Compound	Symmetry	Case	Functional	Remark	Electron effective mass [m₀]
orthorhombic ordered Sn₀.₁₂₅Ge₀.₁₂₅Si₀.₇₅O₂	Immm	-	PBEsol	-	0.39
monoclinic HfO₅W	Cc	-	PBE	doubtful	1.27
rhombohedral GeO₃Ti	R3̄	freestanding sheet, 1 monolayer	rev-vdW-DF2	-	3.08
monoclinic ordered MoS₀.₅SeTe₀.₅	P2₁/m	freestanding sheet, 2L	r2SCAN+D3(BJ)	-	0.63
trigonal F₂HK₉Te₃	P3̄m1	-	PBE	-	0.44
W2CrMoO12	Imm2	-	PBEsol	doubtful	8.89
monoclinic AsO₅Sb	C2/c	-	PBE	-	0.45
orthorhombic KPd₃RbTe₄	Fdd2	-	WC	-	0.51
In4Se3S	C2/m	sheet, 2 layers	PBE+D3(BJ)	-	0.18
monoclinic Al₂B₄NP₅	Cm	-	PBE	-	0.39
Sc2AlGaSiO8	Cm	-	r²SCAN	-	1.14
trigonal Ga₆In₆S₂Se₉Te	P31m	-	LDA	-	0.07